According to DFT-HSE06, an iron interstitial defect in germanium-I (at the measured lattice, charge +1, spin 3/2, about C3v symmetry, nucleus: Ge with 4 Ge at 2.44 to 2.49 Å and 1 Fe at 2.92 Å, 2.92 Å from the atom with the most spin, mean of 3 alike) (remark: the isotropic part lacks core polarization) has a principal ⁷³Ge hyperfine value (smallest in size) of -2.81 MHz, a principal ⁷³Ge hyperfine value (middle in size) of -3.25 MHz and a principal ⁷³Ge hyperfine value (largest in size) of -3.47 MHz.
At the DFT-HSE06 level, a nitrogen-on-oxygen substitution adjacent to a nitrogen-on-oxygen substitution in rutile germanium oxide (space group P4_2/mnm) (charge -1, spin 1/2, about C1 symmetry, nucleus: Ge with 5 O at 1.89 to 1.90 Å and 1 N at 1.92 Å, 1.92 Å from the atom with the most spin) (remark: the isotropic part lacks core polarization) shows a principal ⁷³Ge hyperfine value (smallest in size) of 15.2 MHz, a principal ⁷³Ge hyperfine value (middle in size) of 15.4 MHz and a principal ⁷³Ge hyperfine value (largest in size) of 16.6 MHz.